According to GGA-PBEsol, TiMoS4 in Cm has a density of states within about 0.2 eV of the Fermi level of 0.577 states/eV per atom. According to GGA-PBEsol, a rock-salt HfN(001) slab (6.7 Å film) has a density of states within about 0.2 eV of the Fermi level of 0.315 states/eV per atom. At the vdW-DF-cx level, a PdCd3(111) slab in No. 221 (9.6 Å film) (remark: doubtful) shows a density of states within about 0.2 eV of the Fermi level of 0.503 states/eV per atom. According to GGA-PBE, a CaSn(100) slab in No. 63 (9.6 Å film) has a density of states within about 0.2 eV of the Fermi level of 0.753 states/eV per atom. According to GGA-PBEsol, the (001) surface of Pd3Ni in C2/c (4.4 Å film) has a density of states within about 0.2 eV of the Fermi level of 1.638 states/eV per atom, a spin polarisation near the Fermi level of -71.20 % and a largest spin moment on one atom of 1.061 μB. According to r²SCAN, a δ-AuSn(10-10) slab in No. 194 (15.0 Å film) has a density of states within about 0.2 eV of the Fermi level of 0.414 states/eV per atom. At the r²SCAN level, Fe3Sn in No. 194 shows a density of states within about 0.2 eV of the Fermi level of 0.544 states/eV per atom, a spin polarisation near the Fermi level of -27.56 % and a largest spin moment on one atom of 2.636 μB. In the lab, it shows an ordered moment of 2.27 μB (D0_19, for Fe, 77 K). According to DFT-LDA, a thin (110)-oriented layer of NaYAgIn (about 8 Å thick) has a density of states within about 0.2 eV of the Fermi level of 0.762 states/eV per atom.